Calculated properties

formula	symmetry	theory	result
MoWO₅	I4mm, No. 107	GGA-PBEsol	density 4.867 g/cm³; mean NN distance 1.864 Å; lattice parameter a 5.212 Å; unit-cell edge length c 9.036 Å; average distance from the Mo site to its 5 nearest neighbors 1.888 Å
Ca₂Pt₃Zn	R3̄m, No. 166	r²SCAN	density 11.02 g/cm³; mean NN distance 2.751 Å; lattice parameter a 5.557 Å; unit-cell edge length c 12.36 Å; average distance from the Zn site to its 6 nearest neighbors 2.611 Å